Calculated properties

With r2SCAN ΔSCF on r2SCAN+rVV10 geometries, we obtain for a surface Ti atom (bonded to 5 O, and to F of the adsorbate; 0.6 Å below the adsorbate-free surface's top heavy atom) beside reacted SiF4 (split into F3Si (on O and Ti) and F (on Ti)) on bare, unpassivated (101) surface of the anatase polymorph of TiO2 (adsorption density 0.86 nm⁻²) (remark: its lab check passed, but had no case like this; other products may be lower; less sure, as electrons probably drifted into a level that the hole pulls down; less sure for a transition metal in a compound) a Ti 2p3/2 CLS relative to the substrate component of 0.50 eV and a core-hole screening contribution to the Ti 2p3/2 BE shift relative to the substrate signal of 0.29 eV.
With RPBE ΔSCF on r2SCAN+rVV10 geometries, we obtain for a surface Ti atom (bonded to 5 N, and to Si of the adsorbate; level with the adsorbate-free surface's top heavy atom) beside the adsorbed product of the step SiH(NMe2)3 → SiH(NMe2)2* + NMe2* on bare TiN(100) surface (adsorption density 0.86 nm⁻²) (remark: its lab check passed, but had no case like this; the program warned about the relaxation's electronic state; the product may have lower forms) a Ti 2p3/2 CLS relative to the substrate component of -0.01 eV.